First-principles data

crystal, symmetry, theory, remark, energy of mixing from Sr2HfTiO6 and Pb2HfTiO6 in the P4/mmm structure [meV/atom]
SrPbHfTiO6, Pmmm, DFT-PBEsol, doubtful: the cell and its end members may not have kept one structure, -0.819